When InMn7O12 (space group C2/m) is calculated with PBE+U, the net moment is 1.40 μB per atom.
We ran DFT-PBEsol on TiTa₈AlC₆ (space group No. 187) and found that its net moment is 0.03 μB per atom.